{"formula": "Ba2LaSbO6", "sg": "R-3, No. 148", "case": "N incorporated on the O sublattice, on 1 of 24 sublattice sites", "xc": "r2SCAN+D3(BJ)-ATM", "computed widest gap near the Fermi level [eV]": 2.797, "computed gap between filled and empty levels [eV]": 1.315}
{"formula": "WMoO6", "sg": "Pmn21, No. 31", "case": "sheet, 2L", "xc": "rev-vdW-DF2", "electron affinity [eV]": 7.81}
{"formula": "Sb3AsN4", "case": "sheet", "xc": "GGA-PBE", "mean distance to the nearest neighbour [Å]": 2.010, "height between the outermost atoms [Å]": 2.449, "lattice constant a [Å]": 6.444, "lattice constant b [Å]": 8.255, "mean distance from As to its 3 nearest neighbours [Å]": 1.926, "mean distance from Sb to its 3 nearest neighbours [Å]": 2.108}
{"formula": "InGaAl2P4", "sg": "Pm", "case": "Sn substituting for In, 1 in 4", "xc": "revPBE+D3(BJ)", "remark": "doubtful: it includes the strain energy of another functional's geometry", "substitution energy [eV]": 0.98}
{"formula": "Nb3Au", "sg": "Pm-3n", "case": "Cu substituting for Au, 1 in 8", "xc": "AM05", "remark": "doubtful: it includes the strain energy of another functional's geometry", "substitution energy [eV]": 0.76}
{"formula": "Cu4InGa3O8", "sg": "P2/m, No. 10", "case": "Pd incorporated on the Cu sublattice (site 2 of 2), 12.5% Pd-doped", "xc": "GGA-PBEsol", "net spin moment of the cell [μB]": 0.907, "largest spin moment on one atom [μB]": 0.253}
{"formula": "monoclinic HfO2", "sg": "P21/c, No. 14", "case": "P incorporated on the O sublattice (3-fold site), on 1 of 16 sublattice sites", "xc": "SevenNet-l3i5 (machine-learned potential)", "substitution energy [eV]": 7.40}
{"formula": "TiGeO4", "sg": "Cmmm, No. 65", "xc": "PBE+U", "computed smallest direct gap [eV]": 1.549}
{"formula": "W2Cr5", "sg": "C2/m, No. 12", "xc": "GGA-PBEsol", "density of states within about 0.2 eV of the Fermi level [states/eV per atom]": 0.702, "shear modulus (Hill average) [GPa]": 131.7, "Young's modulus (Hill average) [GPa]": 342.5, "Poisson's ratio (Hill average)": 0.300, "longitudinal speed of sound in a polycrystal [km/s]": 6.250, "transverse speed of sound in a polycrystal [km/s]": 3.340}
{"formula": "(100) WMoSi4 surface", "sg": "C2/m, No. 12", "case": "11.7 Å thick layer", "xc": "GGA-PBE", "density of states within about 0.2 eV of the Fermi level [states/eV per atom]": 0.368}
{"formula": "LiMgF3", "sg": "Cmcm, No. 63", "xc": "PBEsol+D3(BJ)", "computed band gap [eV]": 7.21}
{"formula": "ScB2", "sg": "Cmmm", "xc": "GGA-PBE", "density of states within about 0.4 eV of the Fermi level [states/eV per atom]": 0.291}
{"formula": "Cd2Hg3ZnTe6", "sg": "Cm", "xc": "LDA", "bulk modulus [GPa]": 47}
{"formula": "(110) WGeSi surface", "sg": "I4mm, No. 107", "case": "11.5 Å thick layer", "xc": "GGA-PBE", "density of states within about 0.2 eV of the Fermi level [states/eV per atom]": 0.628}
{"formula": "MgZrNi2In", "sg": "Cmmm, No. 65", "xc": "PET-OMat-S (machine-learned potential)", "shear modulus (Hill average) [GPa]": 41.73, "Young's modulus (Hill average) [GPa]": 109.7}
{"formula": "InGaO3", "sg": "R3c, No. 161", "xc": "GW (G0W0 from PBE)", "computed band gap [eV]": 3.12, "experimental value": "InGaO3 (β-Ga2O3 type, C2/m): band gap = 3.3 eV (approximate)"}